Simulation summary

crystal & case & functional & remark & summed spin population Σρ(As) [electrons] & summed spin population Σρ(Ga) [electrons] & summed spin population Σρ(Zn) [electrons] \\
\hline
zinc blende GaAs & Zn-vacancy pair (Zn_Ga–V_As), q = -1, S = 1/2, approximate Cs symmetry & HSE06 hybrid DFT & this charge is never the stable one & 0.34 & 0.66 & 0.01 \\